First-principles data

Within HSEsol, Y$_3$TiO$_6$ in R3 is found to have a maximum local spin moment of 0.746 μ_B and a mixing energy relative to Ti$_2$O$_3$ and Y$_2$O$_3$ in the R-3c structure of 26.37 meV atom⁻¹.